Comparing methods with experiment: density

Ni2NbSn (Fm-3m): calculated: r2SCAN+rVV10 9.49 g/cm³; LDA 9.8 g/cm³; r2SCAN 9.4 g/cm³; PBE 9.17 g/cm³ | experiment: 9.34 g/cm³ (AlCu2Mn type, powder, X-ray density)
juangodoyite (Na2CuC2O6): calculated: PBE 2.838 g/cm³ | experiment: 2.984 g/cm³ (juangodoyite, powder, calculated from X-ray cell)
panichiite ((NH4)2SnCl6): calculated: r2SCAN+rVV10 2.4 g/cm³ | experiment: 2.4 g/cm³ (cubic, single crystal, 292 K)
Cr2N (P-31m): calculated: r2SCAN 6.26 g/cm³ | experiment: 6.51 g/cm³ (hexagonal, theoretical)
Ba2PCl (R-3m): calculated: PBE 3.94 g/cm³; r2SCAN 3.98 g/cm³; r2SCAN+rVV10 4.07 g/cm³; HSE06 3.97 g/cm³; PBEsol 4.174 g/cm³ | experiment: 4.01 g/cm³ (anti-α-NaFeO2 type)
BeI2 (Ibam): calculated: HSE06+D3 4.55 g/cm³ | experiment: 4.325 g/cm³ (orthorhombic, 298 K)
Nd3CuGeSe7 (P63): calculated: r2SCAN+rVV10 6.34 g/cm³ | experiment: 6.403 g/cm³ (hexagonal, calculated from X-ray cell)
Y5S7 (C2/m): calculated: r2SCAN+rVV10 4.08 g/cm³; r2SCAN 4.04 g/cm³ | experiment: 4.18 g/cm³ (X-ray); 4.1 g/cm³; 4.09 g/cm³ (x-ray)
K2CoF4 (I4/mmm): calculated: r2SCAN+U 2.8 g/cm³ | experiment: 3.22 g/cm³
SrCO3 (Pnma): calculated: PBE 3.285 g/cm³ | experiment: 3.7 g/cm³ (strontianite)
NH4FeBP2O8(OH) (P21/c): calculated: r2SCAN+U 2.6 g/cm³ | experiment: 2.618 g/cm³ (monoclinic, calculated from X-ray cell)
rock-salt NpN: calculated: PBEsol 15.12 g/cm³; r2SCAN 13.63 g/cm³ | experiment: 14.19 g/cm³ (cubic); 14.2 g/cm³ (X-ray density); 14.191 g/cm³ (X-ray density)
CdI2-type VI2: calculated: r2SCAN+rVV10 5.28 g/cm³; r2SCAN+D3(BJ) 5.223 g/cm³; r2SCAN 4.95 g/cm³; r2SCAN+U 4.84 g/cm³; HSE06+D3 5.054 g/cm³ | experiment: 5.25 g/cm³ (X-ray density)
K2SbO2(PO4) (Pnma): calculated: r2SCAN 3.54 g/cm³; r2SCAN+rVV10 3.62 g/cm³ | experiment: 3.5 g/cm³ (orthorhombic, directly measured density); 3.53 g/cm³ (orthorhombic, X-ray density from cell)
CaCu5-type YCo5: calculated: PBE 7.723 g/cm³; r2SCAN 7.71 g/cm³; PBEsol 8.099 g/cm³ | experiment: 7.58 g/cm³ (CaCu5 type)
ZrP (Fm-3m): calculated: r2SCAN 5.48 g/cm³; r2SCAN+rVV10 5.52 g/cm³; PBEsol 5.655 g/cm³; PBE 5.49 g/cm³ | experiment: 5.43 g/cm³ (α, X-ray)